First-principles data

Q: What does MACE-MPA-0 (machine-learned potential) give for InIrCa$_2$O$_6$ (C2/m)?
A: The lowest zone-centre optic mode frequency (negative when imaginary) is 66.48 cm⁻¹.